Relaxed structures from a DFT study of the reaction O-Zr(C5H5)(OH)2* + H2O → O-Zr(OH)3* + CpH (co-reactant's ligand exchange; following O-H* + ZrCp(NMe2)3 → O-Zr(C5H5)(NMe2)2* + HNMe2 and then O-Zr(C5H5)(NMe2)2* + H2O → O-Zr(C5H5)(NMe2)(OH)* + HNMe2 and then O-Zr(C5H5)(NMe2)(OH)* + H2O → O-Zr(C5H5)(OH)2* + HNMe2; the grafted Zr is bonded to one O of the surface) on α-cristobalite SiO2(101) with 4.9 single silanols per nm²

They can include metastable forms, forms that only their symmetry keeps from distorting, and reference structures, such as a clean host or a free molecule. Many lattices were held, and may come from another functional. Learned potentials proposed many of the starting structures, and made any amorphous part.

A slab (5 C, 22 H, 66 O, 32 Si and 1 Zr atoms), relaxed in r2SCAN+rVV10 with the first 40 atoms held:
126
Lattice="12.8567 0 0 -2.0524 12.6918 0 0 0 27.5" pbc="T T F"
H 7.08 2.814 6
H 3.353 5.987 6
H -0.375 9.16 6
H 8.755 12.333 6
H 1.73 0.184 6.474
H 10.859 3.357 6.474
H 7.132 6.53 6.474
H 3.405 9.703 6.474
O 5.86 1.102 7.332
O 2.133 4.275 7.332
O 11.262 7.448 7.332
O 7.535 10.621 7.332
Si 6.589 2.542 7.355
Si 2.862 5.715 7.355
Si -0.866 8.888 7.355
Si 8.264 12.061 7.355
Si 2.254 0.294 7.843
O 9.266 0.518 7.774
Si 11.383 3.467 7.843
O 5.539 3.691 7.774
Si 7.656 6.64 7.843
O 1.812 6.864 7.774
Si 3.929 9.813 7.843
O 10.942 10.037 7.774
O 0 2.816 7.898
O 9.129 5.989 7.898
O 5.402 9.162 7.898
O 1.675 12.335 7.898
Si 5.232 0.017 8.345
O 2.383 1.84 8.29
Si 1.505 3.19 8.345
O 11.512 5.013 8.29
Si 10.634 6.363 8.345
O 7.785 8.186 8.29
Si 6.907 9.536 8.345
O 4.058 11.358 8.29
O 7.806 2.577 8.414
O 4.078 5.75 8.414
O 0.351 8.923 8.414
O 9.48 12.096 8.414
Si 10.771 11.237 8.848
Si 9.106 1.719 8.852
O 10.409 2.674 8.866
Si 5.38 4.894 8.851
O 6.682 5.85 8.865
Si 1.65 8.066 8.856
O 2.956 9.018 8.866
O -0.773 12.182 8.87
O 5.28 0.653 9.828
O 1.536 3.781 9.848
O 10.685 7.006 9.822
O 6.93 10.174 9.828
O 8.911 1.146 10.35
O 10.474 10.659 10.326
O 5.201 4.332 10.354
O 1.459 7.508 10.364
O 9.281 5.265 11.189
O 5.518 8.468 11.234
O 1.8 11.622 11.161
Si 4.616 0.359 11.27
O 0.109 2.091 11.292
Si 0.907 3.499 11.308
Si 10.03 6.7 11.256
Si 6.295 9.891 11.278
O 3.597 1.557 11.63
O -0.103 4.718 11.649
O 8.971 7.865 11.612
O 5.267 11.07 11.67
Si 11.045 10.789 11.83
Si 9.422 1.32 11.878
Si 5.7 4.515 11.884
Si 1.935 7.699 11.902
O -0.337 10.138 11.854
O 10.883 0.672 12.076
O 7.184 3.919 12.099
O 3.416 7.099 12.127
O 9.555 2.879 12.29
Si 8.734 4.265 12.35
O 5.79 6.074 12.31
O 2.023 9.254 12.338
Si 1.152 10.62 12.264
O -1.669 12.328 12.298
O 5.769 0.355 12.408
Si 12.426 1.034 12.409
O 2.069 3.505 12.434
O 11.185 6.717 12.388
Si 4.963 7.458 12.379
O 7.473 9.89 12.39
O 8.361 0.558 12.831
Si 3.417 2.682 12.79
O 4.679 3.698 12.825
Si -0.35 5.861 12.765
Si 8.772 8.998 12.751
O 10.067 9.967 12.833
Si 5.058 12.227 12.786
O 0.906 6.88 12.85
O 1.14 11.405 13.658
O 8.951 5 13.796
O 5.159 8.179 13.836
O -0.235 1.695 13.871
H 9.852 4.944 14.147
O 3.223 2 14.243
O -0.704 5.172 14.2
H 8.685 7.344 14.245
H 6.063 8.157 14.183
O 8.439 8.277 14.176
H 4.887 10.599 14.286
O 4.861 11.564 14.263
H -0.294 4.319 14.388
H 0.374 1.248 14.505
H 4.013 1.724 14.756
H 0.319 8.893 15.046
Zr 0.944 11.989 15.515
H 5.515 0.118 15.71
O 1.266 0.299 15.708
O 4.608 0.431 15.821
H 2.825 9.469 15.795
C 0.599 9.5 15.897
H 0.543 0.029 16.279
C 1.925 9.806 16.295
H -1.363 10.121 16.733
C -0.283 10.149 16.785
C 1.859 10.637 17.438
C 0.495 10.862 17.736
H 2.701 11.057 17.97
H 0.113 11.47 18.545

A slab (18 H, 67 O, 32 Si and 1 Zr atoms), relaxed in r2SCAN+rVV10 with the first 40 atoms held:
118
Lattice="12.8567 0 0 -2.0524 12.6918 0 0 0 27.5" pbc="T T F"
H 7.08 2.814 6
H 3.353 5.987 6
H -0.375 9.16 6
H 8.755 12.333 6
H 1.73 0.184 6.474
H 10.859 3.357 6.474
H 7.132 6.53 6.474
H 3.405 9.703 6.474
O 5.86 1.102 7.332
O 2.133 4.275 7.332
O 11.262 7.448 7.332
O 7.535 10.621 7.332
Si 6.589 2.542 7.355
Si 2.862 5.715 7.355
Si -0.866 8.888 7.355
Si 8.264 12.061 7.355
Si 2.254 0.294 7.843
O 9.266 0.518 7.774
Si 11.383 3.467 7.843
O 5.539 3.691 7.774
Si 7.656 6.64 7.843
O 1.812 6.864 7.774
Si 3.929 9.813 7.843
O 10.942 10.037 7.774
O 0 2.816 7.898
O 9.129 5.989 7.898
O 5.402 9.162 7.898
O 1.675 12.335 7.898
Si 5.232 0.017 8.345
O 2.383 1.84 8.29
Si 1.505 3.19 8.345
O 11.512 5.013 8.29
Si 10.634 6.363 8.345
O 7.785 8.186 8.29
Si 6.907 9.536 8.345
O 4.058 11.358 8.29
O 7.806 2.577 8.414
O 4.078 5.75 8.414
O 0.351 8.923 8.414
O 9.48 12.096 8.414
Si 5.381 4.895 8.847
Si 9.104 1.719 8.85
O 10.408 2.673 8.866
O 6.682 5.851 8.865
Si 1.65 8.066 8.861
O 2.956 9.018 8.866
Si 10.773 11.239 8.852
O -0.771 12.184 8.869
O 5.278 0.634 9.834
O 1.553 3.785 9.847
O 10.679 7.005 9.822
O 6.918 10.181 9.826
O 8.887 1.144 10.343
O 5.205 4.321 10.346
O 10.498 10.687 10.344
O 1.457 7.512 10.369
O 0.097 2.078 11.232
O 9.255 5.287 11.198
O 5.493 8.487 11.228
O 1.8 11.614 11.227
Si 4.619 0.347 11.275
Si 0.888 3.489 11.286
Si 10.024 6.712 11.26
Si 6.277 9.905 11.277
O 3.584 1.551 11.6
O -0.122 4.703 11.624
O 8.983 7.893 11.615
O 5.253 11.09 11.674
Si 9.408 1.327 11.865
Si 5.704 4.529 11.871
Si 1.924 7.686 11.915
O -0.345 10.179 11.927
Si 11.038 10.825 11.863
O 10.866 0.669 12.042
O 7.176 3.919 12.115
O 3.411 7.094 12.128
O 9.553 2.887 12.263
O 5.791 6.086 12.281
Si 1.155 10.614 12.341
O -1.683 12.366 12.343
O 5.767 0.384 12.416
Si 12.396 1.068 12.385
O 2.037 3.468 12.437
Si 8.73 4.271 12.354
O 11.184 6.71 12.387
Si 4.956 7.467 12.375
O 2.002 9.236 12.367
O 7.454 9.903 12.385
Si 3.417 2.69 12.732
O 8.355 0.576 12.835
O 4.658 3.719 12.804
Si -0.362 5.833 12.759
O 0.905 6.835 12.845
Si 8.757 9.022 12.755
O 10.04 10.004 12.843
Si 5.054 12.245 12.794
O 12.558 1.82 13.806
O 8.957 4.981 13.807
O 5.167 8.17 13.833
O 1.188 11.372 13.755
H 9.863 4.933 14.149
O 3.346 1.953 14.203
O -0.719 5.1 14.169
H 6.076 8.162 14.168
O 8.4 8.301 14.172
H -0.412 4.187 14.269
H 8.717 7.396 14.291
H 4.832 10.638 14.329
O 4.855 11.602 14.276
H 0.289 1.41 14.499
H 4.197 1.955 14.697
Zr 1.014 12.476 15.37
O 1.257 0.672 15.612
H 5.656 0.22 15.696
O 4.803 0.652 15.834
H 0.651 0.259 16.236
O 0.831 11.169 16.766
H 1.092 10.686 17.548

A slab (18 H, 67 O, 32 Si and 1 Zr atoms), relaxed in r2SCAN+rVV10 with the first 40 atoms held:
118
Lattice="12.8567 0 0 -2.0524 12.6918 0 0 0 27.5" pbc="T T F"
H 7.08 2.814 6
H 3.353 5.987 6
H -0.375 9.16 6
H 8.755 12.333 6
H 1.73 0.184 6.474
H 10.859 3.357 6.474
H 7.132 6.53 6.474
H 3.405 9.703 6.474
O 5.86 1.102 7.332
O 2.133 4.275 7.332
O 11.262 7.448 7.332
O 7.535 10.621 7.332
Si 6.589 2.542 7.355
Si 2.862 5.715 7.355
Si -0.866 8.888 7.355
Si 8.264 12.061 7.355
Si 2.254 0.294 7.843
O 9.266 0.518 7.774
Si 11.383 3.467 7.843
O 5.539 3.691 7.774
Si 7.656 6.64 7.843
O 1.812 6.864 7.774
Si 3.929 9.813 7.843
O 10.942 10.037 7.774
O 0 2.816 7.898
O 9.129 5.989 7.898
O 5.402 9.162 7.898
O 1.675 12.335 7.898
Si 5.232 0.017 8.345
O 2.383 1.84 8.29
Si 1.505 3.19 8.345
O 11.512 5.013 8.29
Si 10.634 6.363 8.345
O 7.785 8.186 8.29
Si 6.907 9.536 8.345
O 4.058 11.358 8.29
O 7.806 2.577 8.414
O 4.078 5.75 8.414
O 0.351 8.923 8.414
O 9.48 12.096 8.414
Si 5.381 4.895 8.847
Si 9.104 1.719 8.851
O 10.408 2.673 8.866
O 6.682 5.851 8.866
Si 1.65 8.066 8.861
O 2.956 9.018 8.866
Si 10.773 11.239 8.852
O -0.771 12.184 8.869
O 5.28 0.635 9.834
O 1.552 3.785 9.847
O 10.681 7.005 9.822
O 6.919 10.179 9.827
O 8.887 1.145 10.343
O 5.203 4.322 10.347
O 10.499 10.686 10.344
O 1.456 7.514 10.37
O 0.098 2.077 11.234
O 9.258 5.283 11.196
O 5.497 8.483 11.23
O 1.803 11.61 11.219
Si 4.62 0.343 11.274
Si 0.889 3.487 11.287
Si 10.025 6.709 11.26
Si 6.279 9.902 11.277
O 3.584 1.545 11.599
O -0.121 4.7 11.627
O 8.982 7.888 11.614
O 5.255 11.086 11.672
Si 9.406 1.326 11.866
Si 5.703 4.525 11.872
Si 1.923 7.687 11.916
O -0.344 10.179 11.929
Si 11.038 10.823 11.863
O 10.865 0.669 12.042
O 7.176 3.918 12.112
O 3.41 7.095 12.127
O 9.552 2.886 12.267
O 5.787 6.082 12.287
Si 1.157 10.617 12.338
O -1.685 12.364 12.345
O 5.766 0.378 12.416
Si 12.395 1.066 12.386
O 2.04 3.466 12.436
Si 8.73 4.27 12.352
O 11.184 6.708 12.387
Si 4.955 7.465 12.376
O 2.001 9.237 12.37
O 7.455 9.899 12.387
Si 3.417 2.683 12.733
O 8.354 0.574 12.834
O 4.66 3.71 12.805
Si -0.361 5.833 12.76
O 0.905 6.836 12.846
Si 8.758 9.017 12.755
O 10.041 9.999 12.842
Si 5.054 12.24 12.795
O 1.193 11.386 13.746
O 12.557 1.817 13.808
O 8.953 4.984 13.804
O 5.163 8.168 13.835
H 9.858 4.934 14.149
O 3.338 1.945 14.201
O -0.715 5.103 14.173
H 6.07 8.162 14.172
O 8.406 8.293 14.172
H -0.41 4.19 14.272
H 8.707 7.381 14.278
H 4.833 10.628 14.322
O 4.859 11.591 14.275
H 0.285 1.404 14.501
H 4.182 1.948 14.708
Zr 1.006 12.464 15.378
O 1.25 0.654 15.619
H 5.642 0.256 15.792
O 4.774 0.672 15.861
H 0.638 0.24 16.236
O 0.828 11.131 16.74
H 0.95 10.455 17.403

A slab (18 H, 67 O, 32 Si and 1 Zr atoms), relaxed in r2SCAN+rVV10 with the first 40 atoms held:
118
Lattice="12.8567 0 0 -2.0524 12.6918 0 0 0 27.5" pbc="T T F"
H 7.08 2.814 6
H 3.353 5.987 6
H -0.375 9.16 6
H 8.755 12.333 6
H 1.73 0.184 6.474
H 10.859 3.357 6.474
H 7.132 6.53 6.474
H 3.405 9.703 6.474
O 5.86 1.102 7.332
O 2.133 4.275 7.332
O 11.262 7.448 7.332
O 7.535 10.621 7.332
Si 6.589 2.542 7.355
Si 2.862 5.715 7.355
Si -0.866 8.888 7.355
Si 8.264 12.061 7.355
Si 2.254 0.294 7.843
O 9.266 0.518 7.774
Si 11.383 3.467 7.843
O 5.539 3.691 7.774
Si 7.656 6.64 7.843
O 1.812 6.864 7.774
Si 3.929 9.813 7.843
O 10.942 10.037 7.774
O 0 2.816 7.898
O 9.129 5.989 7.898
O 5.402 9.162 7.898
O 1.675 12.335 7.898
Si 5.232 0.017 8.345
O 2.383 1.84 8.29
Si 1.505 3.19 8.345
O 11.512 5.013 8.29
Si 10.634 6.363 8.345
O 7.785 8.186 8.29
Si 6.907 9.536 8.345
O 4.058 11.358 8.29
O 7.806 2.577 8.414
O 4.078 5.75 8.414
O 0.351 8.923 8.414
O 9.48 12.096 8.414
Si 9.112 1.723 8.846
Si 10.772 11.236 8.849
O 10.409 2.681 8.863
Si 5.378 4.892 8.853
O 6.679 5.85 8.865
Si 1.649 8.064 8.852
O 2.954 9.019 8.869
O -0.773 12.183 8.869
O 5.253 0.626 9.845
O 1.55 3.828 9.825
O 10.691 7.022 9.813
O 6.897 10.161 9.838
O 8.962 1.148 10.345
O 1.451 7.466 10.341
O 10.486 10.662 10.33
O 5.197 4.312 10.352
O 0.186 2.089 11.234
O 9.217 5.339 11.167
Si 10.016 6.744 11.243
Si 4.628 0.376 11.314
Si 0.918 3.534 11.276
O 5.488 8.523 11.333
Si 6.292 9.932 11.316
O 1.787 11.652 11.296
O -0.141 4.705 11.626
O 8.992 7.937 11.592
O 3.617 1.583 11.679
O 5.304 11.142 11.72
Si 11.06 10.799 11.835
Si 9.477 1.395 11.86
Si 5.705 4.508 11.878
Si 1.932 7.649 11.875
O -0.331 10.128 11.867
O 10.934 0.753 12.118
O 7.186 3.903 12.094
O 3.409 7.036 12.099
O 9.613 2.965 12.217
Si 8.728 4.309 12.324
O 5.813 6.076 12.262
O 2.045 9.209 12.277
Si 1.156 10.563 12.317
O -1.628 12.348 12.267
O 5.795 0.389 12.435
Si 12.495 1.064 12.373
O 2.079 3.579 12.398
O 11.169 6.721 12.377
Si 4.942 7.427 12.394
O 7.489 9.936 12.401
Si -0.375 5.851 12.747
O 8.4 0.684 12.816
Si 3.399 2.731 12.808
O 4.683 3.72 12.85
O 0.898 6.847 12.83
Si 8.782 9.039 12.761
Si 5.128 12.323 12.821
O 10.075 10.01 12.851
O -0.121 1.744 13.835
O 8.941 5.024 13.778
O 1.152 11.16 13.811
O 5.064 8.026 13.916
H 9.841 4.967 14.132
H 0.789 1.717 14.168
O -0.738 5.156 14.177
H 8.706 7.364 14.237
H 5.967 8.141 14.245
O 8.437 8.289 14.164
O 3.045 2.107 14.257
O 5.066 11.81 14.348
H -0.36 4.286 14.35
H 4.633 10.975 14.62
H 3.694 1.576 14.768
H 3.838 9.078 15.028
O 3.477 9.906 15.383
H 5.633 0.592 15.481
Zr 2.03 11.205 15.553
O 4.717 0.391 15.714
O 0.745 10.833 16.938
H -0.032 10.436 17.327

A slab (18 H, 67 O, 32 Si and 1 Zr atoms), relaxed in r2SCAN+rVV10 with the first 40 atoms held:
118
Lattice="12.8567 0 0 -2.0524 12.6918 0 0 0 27.5" pbc="T T F"
H 7.08 2.814 6
H 3.353 5.987 6
H -0.375 9.16 6
H 8.755 12.333 6
H 1.73 0.184 6.474
H 10.859 3.357 6.474
H 7.132 6.53 6.474
H 3.405 9.703 6.474
O 5.86 1.102 7.332
O 2.133 4.275 7.332
O 11.262 7.448 7.332
O 7.535 10.621 7.332
Si 6.589 2.542 7.355
Si 2.862 5.715 7.355
Si -0.866 8.888 7.355
Si 8.264 12.061 7.355
Si 2.254 0.294 7.843
O 9.266 0.518 7.774
Si 11.383 3.467 7.843
O 5.539 3.691 7.774
Si 7.656 6.64 7.843
O 1.812 6.864 7.774
Si 3.929 9.813 7.843
O 10.942 10.037 7.774
O 0 2.816 7.898
O 9.129 5.989 7.898
O 5.402 9.162 7.898
O 1.675 12.335 7.898
Si 5.232 0.017 8.345
O 2.383 1.84 8.29
Si 1.505 3.19 8.345
O 11.512 5.013 8.29
Si 10.634 6.363 8.345
O 7.785 8.186 8.29
Si 6.907 9.536 8.345
O 4.058 11.358 8.29
O 7.806 2.577 8.414
O 4.078 5.75 8.414
O 0.351 8.923 8.414
O 9.48 12.096 8.414
Si 5.381 4.895 8.848
Si 9.103 1.718 8.851
O 10.408 2.672 8.866
O 6.682 5.85 8.867
Si 1.65 8.067 8.861
O 2.958 9.017 8.867
Si 10.774 11.239 8.852
O -0.772 12.186 8.869
O 5.279 0.639 9.833
O 1.55 3.789 9.845
O 10.676 7 9.826
O 6.929 10.177 9.825
O 8.879 1.144 10.342
O 5.198 4.324 10.349
O 10.511 10.684 10.346
O 1.453 7.522 10.372
O 0.075 2.094 11.229
O 9.249 5.289 11.212
O 5.5 8.48 11.225
O 1.794 11.609 11.197
Si 4.618 0.338 11.271
Si 0.88 3.496 11.282
Si 10.02 6.713 11.266
Si 6.276 9.904 11.269
O 3.579 1.537 11.601
O -0.119 4.718 11.622
O 8.984 7.898 11.62
O 5.248 11.091 11.637
Si 9.39 1.321 11.868
Si 5.692 4.526 11.876
Si 1.92 7.7 11.917
Si 11.038 10.835 11.868
O 10.852 0.667 12.041
O -0.344 10.194 11.963
O 7.165 3.92 12.12
O 3.405 7.103 12.128
O 9.538 2.882 12.27
O 5.776 6.082 12.295
Si 1.165 10.635 12.343
O -1.69 12.381 12.335
O 5.758 0.36 12.418
Si 12.379 1.076 12.378
O 2.033 3.465 12.427
Si 8.719 4.268 12.362
O 11.179 6.713 12.394
Si 4.952 7.47 12.374
O 2.002 9.248 12.375
O 7.447 9.906 12.385
Si 3.408 2.68 12.727
O 8.341 0.564 12.834
O 4.647 3.709 12.808
Si -0.361 5.843 12.761
O 0.9 6.852 12.85
Si 8.754 9.032 12.755
O 10.032 10.019 12.844
Si 5.048 12.219 12.79
O 1.24 11.428 13.736
O 12.544 1.827 13.801
O 8.94 4.971 13.819
O 5.155 8.182 13.83
O 3.313 1.939 14.196
H 9.846 4.924 14.162
O -0.702 5.104 14.174
H 6.066 8.198 14.161
O 8.4 8.316 14.177
O 4.884 11.525 14.247
H -0.408 4.186 14.258
H 8.711 7.409 14.293
H 4.793 10.564 14.255
H 0.249 1.388 14.494
H 4.083 2.076 14.788
Zr 0.998 12.488 15.382
O 1.196 0.566 15.594
O 4.598 0.861 16.062
H 0.575 0.115 16.175
H 5.41 0.565 16.477
O 0.894 11.105 16.699
H 0.957 10.291 17.195

A slab (18 H, 67 O, 32 Si and 1 Zr atoms), relaxed in r2SCAN+rVV10 with the first 40 atoms held:
118
Lattice="12.8567 0 0 -2.0524 12.6918 0 0 0 27.5" pbc="T T F"
H 7.08 2.814 6
H 3.353 5.987 6
H -0.375 9.16 6
H 8.755 12.333 6
H 1.73 0.184 6.474
H 10.859 3.357 6.474
H 7.132 6.53 6.474
H 3.405 9.703 6.474
O 5.86 1.102 7.332
O 2.133 4.275 7.332
O 11.262 7.448 7.332
O 7.535 10.621 7.332
Si 6.589 2.542 7.355
Si 2.862 5.715 7.355
Si -0.866 8.888 7.355
Si 8.264 12.061 7.355
Si 2.254 0.294 7.843
O 9.266 0.518 7.774
Si 11.383 3.467 7.843
O 5.539 3.691 7.774
Si 7.656 6.64 7.843
O 1.812 6.864 7.774
Si 3.929 9.813 7.843
O 10.942 10.037 7.774
O 0 2.816 7.898
O 9.129 5.989 7.898
O 5.402 9.162 7.898
O 1.675 12.335 7.898
Si 5.232 0.017 8.345
O 2.383 1.84 8.29
Si 1.505 3.19 8.345
O 11.512 5.013 8.29
Si 10.634 6.363 8.345
O 7.785 8.186 8.29
Si 6.907 9.536 8.345
O 4.058 11.358 8.29
O 7.806 2.577 8.414
O 4.078 5.75 8.414
O 0.351 8.923 8.414
O 9.48 12.096 8.414
Si 9.109 1.721 8.851
O 10.408 2.678 8.866
Si 5.379 4.892 8.853
O 6.679 5.851 8.865
Si 1.651 8.063 8.852
O 2.953 9.021 8.866
Si 10.778 11.237 8.853
O -0.774 12.191 8.867
O 5.224 0.663 9.824
O 1.53 3.835 9.823
O 10.664 7.018 9.817
O 6.909 10.175 9.83
O 1.47 7.455 10.338
O 10.556 10.656 10.344
O 8.944 1.145 10.354
O 5.201 4.312 10.35
O 9.182 5.372 11.217
Si 4.557 0.453 11.279
O 0.101 2.169 11.256
Si 0.87 3.596 11.272
Si 9.982 6.78 11.253
O 5.442 8.557 11.293
Si 6.256 9.956 11.284
O 1.728 11.727 11.287
O 3.565 1.673 11.633
O -0.162 4.8 11.594
O 8.966 7.992 11.581
O 5.261 11.181 11.638
Si 9.441 1.393 11.878
Si 5.68 4.54 11.882
Si 1.932 7.693 11.872
Si 11.07 10.852 11.869
O 7.152 3.929 12.143
O -0.324 10.208 12.052
O 10.897 0.769 12.159
O 9.552 2.963 12.228
O 5.804 6.115 12.227
O 3.4 7.077 12.156
O 2.065 9.265 12.194
O -1.649 12.416 12.242
O 5.762 0.501 12.366
Si 12.458 1.116 12.392
O 2.024 3.644 12.401
Si 8.697 4.326 12.362
O 11.134 6.785 12.388
Si 4.942 7.467 12.39
O 7.424 9.974 12.404
Si 1.207 10.627 12.371
Si -0.396 5.925 12.738
Si 8.744 9.098 12.745
Si 5.036 12.359 12.719
O 8.368 0.639 12.834
Si 3.346 2.792 12.798
O 4.632 3.782 12.847
O 0.871 6.928 12.827
O 10.02 10.084 12.841
O 8.937 5.005 13.825
O 1.432 11.204 13.844
O -0.148 1.77 13.86
O 5.169 8.09 13.889
H 0.759 1.72 14.2
O 3.01 2.139 14.231
H 9.849 4.963 14.153
O -0.756 5.215 14.16
H 6.091 8.086 14.191
O 8.376 8.358 14.151
O 4.694 11.718 14.198
H 8.767 7.49 14.313
H -0.302 4.394 14.38
H 5.15 10.914 14.481
H 3.705 1.656 14.747
H 4.028 9.086 15.283
H 5.736 1.223 15.421
O 4.918 0.735 15.54
Zr 2.538 11.433 15.464
O 3.634 9.835 15.749
O 1.268 11.3 16.923
H 0.977 10.62 17.53
